DFT results

Ti substituting for Zr (next to 3 C and 3 N) in Hf5Zr2C3N4 (space group Cm) (1 in 6) was studied in DFT (PBEsol), where its density of states within about 0.4 eV of the Fermi level equals 0.247 states/eV per atom.
Ta2MoGa (space group P4/mmm) was studied in DFT (PBEsol), where its density of states within about 0.4 eV of the Fermi level equals 0.589 states/eV per atom.
Within hybrid DFT (HSE06), a neutral vacancy on the In sublattice (V_In) in orthorhombic Ba5Pt2In (space group Fmmm, No. 69) (32-atom cell) is found to have a density of states within about 0.4 eV of the Fermi level of 0.666 states/eV per atom.
tetragonal Rh2AgSi (space group P4/mmm, No. 123) was studied in r²SCAN+D3(BJ), where its density of states within about 0.4 eV of the Fermi level equals 0.440 states/eV per atom.
Y at the Ta position (Y_Ta) (site 2 of 2) in 4Hb-TaSe2 (1 in 12) was studied in HSEsol, where its density of states within about 0.4 eV of the Fermi level equals 0.438 states/eV per atom.
Au at the Pt position (Au_Pt) (site 2 of 2) in monoclinic Pt3CuAl8 (space group C2/m, No. 12) (1 in 9) was studied in DFT (PBEsol), where its density of states within about 0.4 eV of the Fermi level equals 0.364 states/eV per atom.
Cu3Ag2Cd (space group Cmmm) was studied in rMS-RPBEl, where its density of states within about 0.4 eV of the Fermi level equals 0.288 states/eV per atom.
Within DFT (PBEsol), As substituting for Ge (site 7 of 9) in Sn5Ge9 (space group Imm2) (1 in 18) is found to have a density of states within about 0.4 eV of the Fermi level of 0.184 states/eV per atom.
tetragonal La2ScPt3Si4 (space group P-4m2, No. 115) was studied in DFT (PBEsol), where its density of states within about 0.4 eV of the Fermi level equals 0.437 states/eV per atom.
Pd at the Pt position (Pd_Pt) in cubic TiPtCu4 (space group F-43m, No. 216) (25% Pd) was studied in hybrid DFT (HSE06), where its density of states within about 0.4 eV of the Fermi level equals 0.328 states/eV per atom.
Within r²SCAN+SOC, orthorhombic Sc3HfZr2Ru3Ir3 (space group Imm2, No. 44) is found to have a density of states within about 0.4 eV of the Fermi level of 0.299 states/eV per atom and an energy of mixing from ScZrRuIr and ScHfRuIr in the F-43m structure of 0.694 meV/atom.
Within DFT (PBEsol), substitutional Cu (Cu_Fe) in epsilon-Fe (1 in 36) (remark: doubtful) is found to have a density of states within about 0.4 eV of the Fermi level of 1.215 states/eV per atom, a spin polarisation near the Fermi level of 1.91 % and a largest spin moment on one atom of 0.952 μB.
Within DFT (r2SCAN), a neutral vacancy on the Fe sublattice (V_Fe) in tetragonal Zr4FeCo (space group I422, No. 97) (24-atom cell) is found to have a density of states within about 0.4 eV of the Fermi level of 1.067 states/eV per atom.
tetragonal Ir3Ge (space group I4/mcm, No. 140) was studied in BLYP, where its density of states within about 0.4 eV of the Fermi level equals 0.654 states/eV per atom.
Within MS-PBEl, monoclinic Ta4NbMo2C7 (space group Cm, No. 8) is found to have a density of states within about 0.4 eV of the Fermi level of 0.387 states/eV per atom.
Within v2-sregTM, Sr2Cu3O5 (space group Immm) is found to have a density of states within about 0.4 eV of the Fermi level of 0.447 states/eV per atom.
In substituting for Si (next to 3 Co and 1 Ni) in TaCoNiSi3 (space group R3m) (1 in 12) was studied in DFT (r2SCAN), where its density of states within about 0.4 eV of the Fermi level equals 0.200 states/eV per atom.
Mn at the Ru position (Mn_Ru) in NaCl-type RuH (1 in 16) was studied in DFT (LDA), where its density of states within about 0.4 eV of the Fermi level equals 0.611 states/eV per atom, its spin polarisation near the Fermi level equals 3.06 %, its net spin moment of the cell equals 1.869 μB and its largest spin moment on one atom equals 2.237 μB.
Within hybrid DFT (HSE06), a neutral Sr interstitial in Sr2PtNi3Ge4 (space group P-4m2) (30-atom cell) is found to have a density of states within about 0.4 eV of the Fermi level of 0.326 states/eV per atom.
Sb substituting for Ge in BaAu3Ge (space group C2/m) (1 in 6) was studied in hybrid DFT (HSE06), where its density of states within about 0.4 eV of the Fermi level equals 0.359 states/eV per atom.
Within DFT (PBEsol), a neutral vacancy on the Al sublattice (V_Al) in tetragonal TaCuAl2 (space group P4/mmm, No. 123) (32-atom cell) is found to have a density of states within about 0.4 eV of the Fermi level of 0.336 states/eV per atom.
Within DFT (r2SCAN), ScFe2Pt9 (space group P4/mmm) (remark: not the ground state) is found to have a density of states within about 0.4 eV of the Fermi level of 0.683 states/eV per atom, a spin polarisation near the Fermi level of -9.26 % and a largest spin moment on one atom of 3.643 μB.
Within hybrid DFT (HSE06), a neutral vacancy on the Ti sublattice (V_Ti) in cubic Ti6Rh7Al16 (space group Fm-3m, No. 225) (29-atom cell) is found to have a density of states within about 0.4 eV of the Fermi level of 0.417 states/eV per atom.
Within hybrid DFT (HSE06), a neutral Co vacancy (site 2 of 3) in Co5PtAl6 (space group Cmmm) (36-atom cell) is found to have a density of states within about 0.4 eV of the Fermi level of 0.288 states/eV per atom, a spin polarisation near the Fermi level of -8.47 %, a net spin moment of the cell of 11.91 μB and a largest spin moment on one atom of 1.295 μB.